Simulation summary

According to r2SCAN+rVV10, the band of the C-N stretch of NH bonded to C and Hf (mixed with the bend of CH bonded to two C; one mode per cell) at the reacting site after the step OH* + aniline → NHPh* + H2O on hydroxylated m-HfO2(-111) (2.3 terminal OH and 2.3 μ-OH per nm²) (1.3 nm² supercell) (remark: the product may have lower forms) has a mean bond length ⟨r⟩ of the stretching bonds of 1.394 Å, a longitudinal interatomic force constant (Cartesian IFC) of the bond of 25.1 eV/Å² and a fraction of the band's vibrational character from the assigned motion of 44 %.
At the r2SCAN+rVV10 level, the band of the Si-H stretch of SiH bonded to Ge and two Si (one mode per cell) at the reacting site after the step GeH3* → GeH* + H2(g) (at two bonded surface atoms (Ge-GeH3 and Ge-H)) on otherwise H-covered Si(110) (1.3 nm² cell) (remark: the product may have lower forms) shows a mean bond length ⟨r⟩ of the stretching bonds of 1.490 Å and a longitudinal interatomic force constant (Cartesian IFC) of the bond of 16.2 eV/Å².
At the PBEsol level, the band of the Si-F stretch of F bonded to Si (the higher in wavenumber of 2 such; one mode per cell) on α-quartz SiO2(0001) with 9.7 F per nm² (1.4 nm² supercell) shows a mean bond length ⟨r⟩ of the stretching bonds of 1.574 Å.
At the PBEsol level, the band of the antisymmetric Si-C stretch of CH3 bonded to Si (mixed with the rock of CH3 bonded to Si; one mode per cell) at the reacting site after the step SiMe3(NMe2) → SiMe3* + NMe2* on bare AlN(10-10) (0.9 nm² supercell) (remark: the product may have lower forms) shows a mean bond length ⟨r⟩ of the stretching bonds of 1.870 Å.
At the r2SCAN+rVV10 level, the band of the N-H stretch of weakly hydrogen-bonded NH bonded to Hf and Si (one mode per cell) at the reacting site after the step N-H* + Hf(NMe2)4 → N-Hf(NMe2)3* + HNMe2 on β-Si3N4(0001) (NH2: 6.0 nm⁻², NH: 6.0 nm⁻²) (1.5 nm² supercell) (remark: the product may have lower forms) shows a mean bond length ⟨r⟩ of the stretching bonds of 1.013 Å, a longitudinal interatomic force constant (Cartesian IFC) of the bond of 41.3 eV/Å² and a H···N hydrogen bond distance of 2.41 Å.
According to rev-vdW-DF2, the band of the antisymmetric Hf-O stretch of O bonded to two Al and Hf (mixed with the skeletal bend at Al bonded to six O; one mode per cell) at the reacting site after the step O-H* + O-HfCl3* → (O)2HfCl2* + HCl (earlier: HfCl4 binds at O-H and loses Cl as HCl) on hydroxylated alpha-Al2O3 (0001) carrying 15.3 × 10¹⁴ bridging OH/cm² (1.4 nm² supercell) (remark: the product may have lower forms) has a mean bond length ⟨r⟩ of the stretching bonds of 1.928 Å.
According to rev-vdW-DF2, the band of the Ge-H stretch of GeH bonded to three Ge (5 modes per cell) at the reacting site before the step Ge-H* + Hf(NEtMe)4 → Ge-Hf(NEtMe)3* + HNEtMe on Ge(100)-(2×1), with one H on each dimer atom (1.3 nm² cell) has a mean bond length ⟨r⟩ of the stretching bonds of 1.557 Å.
According to PBEsol, the band of the Si-H stretch of SiH bonded to three Ge (one mode per cell) at the reacting site before the step Si-H* + HfCl4 → Si-HfCl3* + HCl on Si0.5Ge0.5(100)-(2×1) with the single dangling bond of every dimer atom passivated by H (1.2 nm² supercell) (remark: one random arrangement of the alloy) has a mean bond length ⟨r⟩ of the stretching bonds of 1.506 Å.
According to rev-vdW-DF2, the band of the antisymmetric C-H stretch of CH3 bonded to C (6 modes per cell) at the reacting site after the step AsH2C(CH3)3(g) → AsHC(CH3)3* + H* (at two bonded surface atoms (bare Al and bare As)) on clean AlAs(110) (1.4 nm² supercell) (remark: the product may have lower forms) has a mean bond length ⟨r⟩ of the stretching bonds of 1.104 Å.
At the rev-vdW-DF2 level, the band of the antisymmetric Mo-O stretch of O bonded to Mo and Zn (one mode per cell) at the reacting site after the step O-H* + MoO2Cl2 → O-MoO2Cl* + HCl on ZnO(0001) (wurtzite, hydroxylated, bridging OH 5.6/nm²) (1.1 nm² supercell) (remark: the slab has an unscreened polarization field; the product may have lower forms) shows a mean bond length ⟨r⟩ of the stretching bonds of 1.794 Å.